First-principles data

Rb2SnBr2Cl4 (I4/mmm) by HISS → highest zone-centre vibration of the computed cell 310.8 cm⁻¹, energy of mixing from Rb2SnBr6 and Rb2SnCl6 in the Fm-3m structure 4.203 meV/atom
CaCdNb4O12 (C2/m) by MACE-MPA-0 (machine-learned potential) → highest zone-centre vibration of the computed cell 706.8 cm⁻¹
NaLiWO4 (R3) by DFT-r2SCAN → highest zone-centre vibration of the computed cell 964.0 cm⁻¹, energy of mixing from Li2WO4 and Na2WO4 in the R-3 structure 1.159 meV/atom
TaMoWReSe8 (Pmm2) by rVV10 → highest zone-centre vibration of the computed cell 301.4 cm⁻¹, energy of mixing from TaMo2ReSe8 and TaW2ReSe8 in the Pmm2 structure 0.921 meV/atom, Poisson's ratio (Hill average) 0.246
CsRbInBr5 (Pmmm) by PET-MAD-S 1.6 (machine-learned potential) → highest zone-centre vibration of the computed cell 194.9 cm⁻¹
AlGaSiO5 (Cmc2_1) by DFT-r2SCAN → highest zone-centre vibration of the computed cell 961.2 cm⁻¹, energy of mixing from Al2SiO5 and Ga2SiO5 in the Cmcm structure 4.004 meV/atom
ordered In0.5Ga0.5S (I4/mcm) by MACE-MPA-0 (machine-learned potential) → highest zone-centre vibration of the computed cell 348.6 cm⁻¹
Rh6NiPt (Cmmm) by DFT-HSE06 (remark: doubtful) → highest zone-centre vibration of the computed cell 236.9 cm⁻¹
ordered Cs1.5K0.5TeCl4I2 (P-4m2) by SevenNet-l3i5 (machine-learned potential) → highest zone-centre vibration of the computed cell 240.0 cm⁻¹
Cd5Pb3Sn2Se4Te6 (C2) by PET-OMAD-S (machine-learned potential) → highest zone-centre vibration of the computed cell 139.7 cm⁻¹
MoTaNbAlC3 (Pm) by PET-MAD-S 1.6 (machine-learned potential) → highest zone-centre vibration of the computed cell 750.7 cm⁻¹, energy of mixing from MoNb2AlC3 and MoTa2AlC3 in the R3m structure -2.609 meV/atom
ordered Sr0.5Ca0.5Mg2AsP (Cmmm) by DFT-PBEsol → highest zone-centre vibration of the computed cell 388.3 cm⁻¹
RaCaScSbO6 (F-43m) by PET-MAD-S 1.6 (machine-learned potential) → highest zone-centre vibration of the computed cell 747.5 cm⁻¹
Al4B2N2As3P (P1) by DFT-PBEsol → highest zone-centre vibration of the computed cell 888.3 cm⁻¹, energy of mixing from Al2BNP2 and Al2BNAs2 in the Cm structure 0.003 meV/atom
ordered Ba0.5Sr0.25Ca0.25TiO3 (I4mm) by SevenNet-0 (machine-learned potential) → highest zone-centre vibration of the computed cell 804.1 cm⁻¹
FeCoRu2Ga4 (I4mm) by MACE-MPA-0 (machine-learned potential) → highest zone-centre vibration of the computed cell 235.8 cm⁻¹, energy of mixing from FeCo3Ga4 and FeRu3Ga4 in the P4/mmm structure 6.116 meV/atom
CaMgRu2O6 (P312) by DFT-HSE06 (remark: not the ground state; doubtful) → highest zone-centre vibration of the computed cell 704.8 cm⁻¹, energy of mixing from CaRuO3 and MgRuO3 in the P6322 structure -73.43 meV/atom
Rb6Tl3As2P (C2) by MACE-MPA-0+D3(BJ) (machine-learned potential) → highest zone-centre vibration of the computed cell 209.9 cm⁻¹, energy of mixing from Rb2TlAs and Rb2TlP in the Amm2 structure 1.197 meV/atom
ordered Cs0.75Rb0.25CO (Amm2) by MACE-MPA-0 (machine-learned potential) → highest zone-centre vibration of the computed cell 1958 cm⁻¹
Na3LiC2O6 (P-6m2) by DFT-PBEsol → highest zone-centre vibration of the computed cell 1449 cm⁻¹
W2Nb2VCr3C6 (Pm) by MACE-MPA-0 (machine-learned potential) → highest zone-centre vibration of the computed cell 590.1 cm⁻¹
CsInF3 (R-3) by SevenNet-l3i5 (machine-learned potential) → highest zone-centre vibration of the computed cell 424.8 cm⁻¹
Ca2MgNi2O6 (Amm2) by SevenNet-l3i5 (machine-learned potential) → highest zone-centre vibration of the computed cell 598.0 cm⁻¹
Zr4HF3 (I-42m) by SevenNet-0 (machine-learned potential) (remark: doubtful: it relaxed to a cell whose proportions differ from the given one's by over 8%) → highest zone-centre vibration of the computed cell 1183 cm⁻¹, energy of mixing from ZrH and ZrF in the P42/mmc structure 8.552 meV/atom